w-AlN, Mg–S complex ($\mathrm{Mg_{Al}}$–$\mathrm{S_{N}}$), charge +1, spin 1/2, about Cs symmetry, nucleus: S with 3 Al at 2.19 to 2.22 Å and 1 Mg at 2.35 Å, part of the defect, 3.16 Å from the atom with the most spin / DD-PBE0 on HSE06 geometries (remark: the sign means little, as η is near 1) / ³³S quadrupolar coupling constant C$_Q$: -3.76 MHz
monoclinic HfO$_2$, S–Ti complex ($\mathrm{S_{O}}$–$\mathrm{Ti_{Hf}}$), charge -2, spin 1, on the O site with 3 Hf at a mean 2.08 Å, about C1 symmetry, nucleus: S with 1 Ti at 2.33 Å and 3 Hf at 2.36 to 3.07 Å, part of the defect, 2.33 Å from the atom with the most spin / r²SCAN on HSE06 geometries / ³³S quadrupolar coupling constant C$_Q$: -7.40 MHz / site spin magnetisation (Voronoi-cell integration): 0.028 electrons
4H-SiC, S–F complex ($\mathrm{S_{C}}$–$\mathrm{F_{i}}$), 4H polytype, charge 0, spin 1/2, on the hexagonal site of C, about Cs symmetry, nucleus: S with 4 Si at 2.16 to 2.25 Å and 1 F at 2.26 Å, part of the defect, 2.16 Å from the atom with the most spin / DD-PBE0 on HSE06 geometries (remark: probably depends on the cell's size; a mean over unlike nuclei or directions) / ³³S quadrupolar coupling constant C$_Q$: 5.22 MHz / site spin magnetisation (Voronoi-cell integration): 0.024 electrons
wurtzite ZnO (P6$_3$mc), Cu–S complex ($\mathrm{Cu_{Zn}}$–$\mathrm{S_{O}}$), charge +1, spin 1, about Cs symmetry, nucleus: S with 1 Cu at 2.24 Å and 3 Zn at 2.29 Å, part of the defect, 2.24 Å from the atom with the most spin / DD-PBE0 on HSE06 geometries / ³³S quadrupolar coupling constant C$_Q$: -24.5 MHz / site spin magnetisation (Voronoi-cell integration): 0.375 electrons